Computed values

1. B₂H₆/Cu₂O(111), clean surface, coverage 0.81 per nm², intact: r2SCAN+rVV10 (remark: at best metastable, as a reacted form is lower in r2SCAN+rVV10) surface deformation energy 0.28 eV, adsorbate contribution to the deformation energy 0.13 eV, ΔE_int of the deformed adsorbate and slab -1.20 eV, ΔE_c,nl on adsorption (nonlocal dispersion term) -0.20 eV
2. O₂ on the α-Al₂O₃(11̄02) facet, hydroxylated with 4.1 terminal and 4.1 bridging OH per nm², coverage 0.82 per nm², intact: r2SCAN+rVV10 surface deformation energy 0.04 eV, adsorbate contribution to the deformation energy 0.00 eV, ΔE_int of the deformed adsorbate and slab -0.29 eV, ΔE_c,nl on adsorption (nonlocal dispersion term) -0.15 eV, change in zero-point energy upon adsorption 0.03 eV, highest adsorbate harmonic frequency 1581 cm⁻¹